DFT results

Sn₂Se₃S (space group Pm) by r2SCAN+rVV10 → nearest neighbours (Sn–S) 2.60 Å, nearest neighbours (Sn–Se) 2.69 Å